Calculated properties

Task: estimate the r²SCAN result for a defect pair of S replacing N and H in an interstitial position in wurtzite gallium nitride (P63mc) (total magnetization (μB): 1 for q = +1, 0 for q = 0, metastable minimum for q = +1) (remark: one charge is never the lowest (negative U); the pair isn't bound at some charges; such energies were too low in their lab check).
Answer: E_em for electron capture at q = +1 (vertical, if radiative) 0.66 eV, E_opt (vertical), electron photoionization to the conduction band from charge 0 2.24 eV, E_em for hole capture at q = 0 (vertical, if radiative) 0.13 eV and vertical hole photoionization energy of the defect in charge state +1 1.70 eV

Task: estimate the binary-encounter-Bethe (BEB) theory on Hartree-Fock orbitals with an ωB97M-V threshold result for gaseous SiH(vinyl) (name: hydrido(vinyl)silicon) (remark: this method missed its lab check).
Answer: peak electron-impact total ionization cross section (TICS) 9.10 Å²

Q: What does HSE06 on r2SCAN geometries give for He interstitial at the C-core 90° basal Shockley partial dislocation in hexagonal silicon carbide (P63mc) (4H polytype, Burgers vector 1/3⟨1-100⟩, line along ⟨11-20⟩, glide plane (0001), core structure: glide set, with the double-period reconstruction, one defect per 12.3 Å of line) (remark: not checked against measurements)?
A: The most stable charge state at the dislocation core with the Fermi level at mid-gap is 0.00 e and the equilibrium charge state q in the bulk for E_F = E_VBM + E_g/2 is 0.00 e.

Q: What does HSE give for a defect pair of F replacing O and Y replacing Al in sapphire (aluminum oxide) (charge 0, spin 1/2, about C1 symmetry, nucleus: O with 4 Al at 1.85 to 1.96 Å, 3.53 Å from the atom with the most spin) (remark: this charge is never the stable one)?
A: The smallest-magnitude principal value of the ¹⁷O hyperfine tensor is -60.8 MHz, the ¹⁷O principal hyperfine coupling constant (middle by magnitude) is -60.9 MHz, the largest-magnitude principal value of the ¹⁷O hyperfine tensor is -73.7 MHz and the core spin-polarisation contribution to A_iso(¹⁷O) is 2.16 MHz.

Q: What does r2SCAN with a full core hole give for an O atom (neighbours Ga at 1.89 Å (which has 4 O), Ga at 1.93 Å (4 O), In at 2.30 Å (6 O), In at 2.32 Å (5 O)) in amorphous In-Ga oxide (In:Ga = 3:1) (defect-free, quenched sample 6, 1 eV broadening, energy scale calibrated to ZnO's measured peak) (remark: such values missed their lab check; a learned potential made the glass)?
A: The O K-edge XANES onset energy at σ = 0.25 Mb is 532.96 eV, the O K-edge absorption centroid position in the 528–548 eV window is 538.28 eV, the O K-edge XANES peak energy (peak 1 of 3) is 534.9 eV, the E_peak (O K-edge XAS, 2nd of 3 peaks) is 536.9 eV and the O K-edge XAS peak energy E_peak (3rd of 3) is 546.3 eV.

Task: estimate the ωB97M-V//ωB97X-D3(BJ) result for the gas-phase dissociation WOCl4(thf)⁺ → WOCl3(thf) + Cl⁺ (thf: tetrahydrofuran) (remark: not checked against measurements).
Answer: dissociation energy D_0 5.84 eV

Task: estimate the HSE06 (partly with r2SCAN force constants) + T-matrix result for V_O in rhombohedral indium gallium zinc oxide (R3m) (charge-neutral defect on the oxygen site surrounded by 1 Ga and 3 Zn in an ordered structural model) (remark: not checked against measurements; the real, disordered material conducts heat much less well; a lower structure may have been missed; this charge state may not be the stable one).
Answer: lowest resonant phonon-scattering frequency, sharp or broad, from the scattering phase shifts 4.0 THz

Task: estimate the rev-vdW-DF2 with spin-orbit coupling result for a 5-layer MoSe2 with stacking sequence AbA-BcB-AbA-BcB-CaC (site letters run upward through the stack, cations lowercase and anions uppercase) (remark: not checked against measurements).
Answer: CB edge position (0.56 of the way from the zone centre to K) vs. top vacuum level -4.392 eV, fraction of the CBM state localized on layer 1 from the bottom 11 %, fraction of the CBM state localized on layer 2 from the bottom 24 %, fraction of the CBM state localized on layer 3 from the bottom 39 %, fraction of the CBM state localized on layer 4 from the bottom 21 % and fraction of the CBM state localized on layer 5 from the bottom 5 %

Q: What does HSE06-D3(BJ)//r2SCAN+rVV10 with a ωB97M-V cluster correction give for the etch step (*N)2(*NH)Si(OH) + H2O(g) → (*N)(*NH)Si(OH)2 + *NH (H2O breaking the Si-N back bond (to *N), with a neighbouring group of the surface as the proton's relay) on OH/NH-terminated β-Si3N4(0001) (6.0 OH/nm², 6.0 NH/nm²) (periodic slab with a lateral area of 1.50 nm²) (remark: not checked against measurements; the surface is metastable, as it has a lower form)?
A: The E_ads of the reactant (negative if bound) is -0.56 eV and the reaction energy from separated reactants to product is 0.72 eV.

Q: What does LAK ΔSCF on r2SCAN geometries give for a Ga atom (neighbours O at 1.87, 1.88 and 1.90 Å; H at 1.59 Å; nearest metal In at 2.97 Å; 1.54 Å from the defect) at an O vacancy holding one H (charge -1; as H on metal; the missing O was bonded to 3 Ga; nearest metals Ga at 1.5 Å, Ga at 2.1 Å, Ga at 2.4 Å, Ga at 3.7 Å and Ga at 3.8 Å) in a-InGaZnO (In:Ga:Zn = 1:4:1) (remark: not checked against measurements; a learned potential made the glass; metals trap two of the electrons, and in HSE06 such forms are almost never as stable as charge +1; without the cell's charged background, about 0.2 eV higher per unit of positive charge)?
A: The Ga 2p core-level binding energy shift relative to the Ga average in the defect-free film is -0.24 eV.

Task: estimate the LC-ωPBE-D3(BJ)/SMD//B3LYP-D4 result for the Si–N scission reaction between F⁻ and a water-solvated silicon nitride cluster (Si(NH2)2(OH)-NHSiH3) (no extra explicit waters, [etchant] = 1 mol/L, by an associative mechanism) (remark: this method missed its lab check; with so few waters the separated reactants lie too high, so the etchant seems too reactive).
Answer: Gibbs energy change ΔG for forming the prereaction complex from the separated reactants at 25 °C -22.7 kJ mol⁻¹, relative Gibbs energy of TS1 (Si-F formation, 25 °C, separated reactants taken as zero) 16.5 kJ mol⁻¹, free energy of the adduct intermediate relative to the isolated reactants at 25 °C -16.4 kJ mol⁻¹, free energy of the second transition state (Si–N bond breaking and hydrogen transfer) with respect to the isolated reactants at 25 °C 60.5 kJ mol⁻¹ and Gibbs free energy of the product complex relative to the separated reactants at 25 °C -25.0 kJ mol⁻¹

Q: What does ωB97M(2) with measured sublimation enthalpies and rev-vdW-DF2's formation energy of the solid give for the reaction 2 Ru(Me-amd)2(CO)2(g) + 3 SiH4(g) → Ru2Si3(s) + 4 CH3NCCH2(g) + 4 HCN(g) + 4 CO(g) + 12 H2(g) (Me-amd: N,N'-dimethylacetamidinate) (remark: the same calculation in ωB97M-V missed its lab check)?
A: The reaction enthalpy ΔH at T = 298 K is 11.51 eV.

Q: What does r2SCAN + T-matrix and Boltzmann transport give for interstitial Pt in wurtzite AlN (P63mc) (neutral, averaged over directions) (remark: this method missed its lab check)?
A: The defect concentration for a 10% reduction in lattice thermal conductivity at 300 K is 9.6e+17 per cm³ and the defect concentration for a 50% reduction in lattice thermal conductivity at 300 K is 1.9e+19 per cm³.

Task: estimate the r2SCAN+rVV10 result for 6-atom Sb nucleus on an Ir(111) substrate (most stable isomer not lying flat on the surface).
Answer: smallest Sb-Sb separation within the cluster 3.00 Å, d_min to surface Ir 2.58 Å, cluster net charge from Bader analysis 2.33 e, net spin magnetisation of the cluster by Hirshfeld partitioning 0.0 μB and metal–support adhesion energy of the whole cluster, with the free cluster held in its adsorbed shape (positive if bound) 14.99 eV

Q: What does rev-vdW-DF2 give for the band of the antisymmetric In-C stretch of CH3 bonded to In (one mode per cell) at the reacting site after the step InMe3 → InMe2* + Me* on bare Rh(111) (1.0 nm² cell) (remark: such values missed their lab check in r2SCAN+rVV10; the product may have lower forms)?
A: The vibrational frequency in the harmonic approximation is 447 cm⁻¹.

Task: estimate the RPBE ΔSCF on r2SCAN+rVV10 geometries result for a P atom (bonded to 3 Cl, and to Ru of the surface) of intact adsorbed PCl3 on (2×2)-O/Ru(0001) (0.25 ML, hcp hollow) (adsorbate coverage of 0.99 per nm²) (remark: its lab check passed, but had no case like this; at best metastable, as a reacted form is lower).
Answer: P 2p3/2 BE (vs. E_F, one-point calibration to experiment) 132.00 eV